Rb2SrCuF6 in I4/mmm, No. 139 by HSE => largest magnitude of the magnetisation integrated over one Cu-centred atomic sphere 0.84 μ_B
Hf3CoGa3Ge2 in P-62m, No. 189 by r²SCAN => DOS(E_F) (with SOC) 0.38 per eV per atom